Q: What does DFT-PBEsol give for Ni$_3$Sn (Pmmn) (r2SCAN structure, axes a < c < b)?
A: The mean Fermi velocity is 4.14 ×10⁵ m/s.

Task: estimate the ωB97M-V/SMD//B3LYP-D4 result for the aqueous cleavage of the Sn-O bond of Sn(OH)3-OSn(OH)3 (a cluster model of SnO2) by HF2⁻ (3 further explicit waters, etchant at 1 mol/L, a path on which the metal first binds the new group) (remark: this method missed its lab check; includes the metal's uptake of water; the metal may hold too few waters; forms with a further bridge, which can be much lower, were left out).
Answer: electronic energy of the reactant complex relative to the separated reactants -130.4 kJ/mol, electronic energy of the first transition state relative to the separated reactants (Sn-F forms and H transfer) -119.2 kJ/mol, electronic energy of the first intermediate relative to the separated reactants (with the bond whole and a new group other than water on the metal) -181.1 kJ/mol, electronic energy of the second transition state relative to the separated reactants (Sn-F forms and H transfer) -141.3 kJ/mol, electronic energy of the second intermediate relative to the separated reactants (with the bond whole and a new group other than water on the metal) -221.4 kJ/mol and electronic energy of the third transition state relative to the separated reactants (Sn-O breaks) -170.3 kJ/mol

Q: What does CCSD(T)//ωB97X-D3(BJ) give for the gas-phase ligand exchange MoOF4 + Al(CH3)3 → MoO(CH3)F3 + Al(CH3)2F (remark: not checked against measurements)?
A: The reaction enthalpy at 298 K is -91.8 kJ/mol.

Q: What does DFT-r2SCAN give for Al (Fm-3m) (in tension along [210], other stresses relaxed)?
A: The strain energy (at 1% tensile strain) is 0.5 meV/atom, the strain energy (at 2.5% tensile strain) is 3.1 meV/atom, the strain energy (at 5% tensile strain) is 11.8 meV/atom, the strain energy (at 7.5% tensile strain) is 24.4 meV/atom, the strain energy (at 10% tensile strain) is 39.5 meV/atom and the strain energy (at 12.5% tensile strain) is 55.4 meV/atom.